First-principles data

According to HSE06 hybrid DFT, CsGeTaS5 (space group P-1) has a calculated smallest valence-to-conduction band separation at the same k-point of 1.84 eV and a bandgap calculated with spin–orbit coupling (SOC) of 1.83 eV. In experiments on CsGeTaS5 (triclinic), the band gap is 1.99 eV.